Simulation summary

Within r2SCAN, Ta8W8PtC8N7 [P-6m2, No. 187] is found to have an energy of formation of -0.69 eV/atom. Within r2SCAN, RbAuTi2Nb2O10 [P21/m] is found to have an energy of formation of -2.71 eV/atom.